Calculated properties

Calculations on Lu₃HfPd₄ (Cm) (uniaxially strained by +0.8% along [001]) with PET-OMat-S (machine-learned potential) yield an atomic volume of 20.5 Å³/atom. With r2SCAN, we obtain for W₁₀AgAu (C2/m) an elastic-constant Debye temperature TD of 284.9 K. Calculations on ZrNbGa₄ (F4̄3m) with SCAN+rVV10 yield an atomic volume of 15.9 Å³/atom. Calculations on Cu2Tl2STe3 (C2) with MACE-MPA-0 (machine-learned potential) (remark: without LO-TO splitting) yield a highest phonon wavenumber at q = 0 (without LO–TO splitting) of 243 cm⁻¹. Calculations on SrMgTl₂Cl₆ (R3̄) with r²SCAN+rVV10+SOC yield a directionally averaged hole effective mass (harmonic mean) of 2.555 mₑ. Calculations on Sn₂S₃Se (P1̄) ((100)-plane biaxial strain: +0.8%) with HSE06+D3(BJ) yield a calculated electronic band gap of 1.40 eV. With HSE06, we obtain for B₃AlNSb₃ (R3m) an atomic volume of 16.9 Å³/atom. Calculations on VMoN₂ (Amm2) with r2SCAN yield a λep of 0.432 and an electronic mean free path ℓ at room temperature of 6.148 nm.